Simulation summary

hexagonal La3Rh2NiSn3 [P-62m, No. 189]
functional: HSE06
formation energy: -0.95 eV/atom

rhombohedral Ga2O6BrCl [R3m, No. 160]
functional: PBEsol
formation energy: -0.18 eV/atom

BaPbSn2O6 [Pmm2]
functional: TPSS
remark: doubtful: it includes the strain energy of another functional's geometry
formation energy: -1.94 eV/atom

tetragonal IrRhIn4 [P4/mmm, No. 123]
functional: PET-OMAD-S (machine-learned potential)
formation energy: -0.20 eV/atom